Simulation summary

Compound	Space group	Theory	Result
Y2O4	P3121	B3LYP	calculated E_g (direct) 6.28 eV; mass per unit volume 5.09 g/cm³; ΔE vs. competing phases 34 meV per atom
Al6Hg4Te13	I-43m	HSE	calculated E_g (direct) 0.63 eV; calculated band gap with SOC 0.64 eV
GaBiGe7O18	P-421m	HSE	calculated E_g (direct) 0.56 eV; calculated band gap with SOC 0.61 eV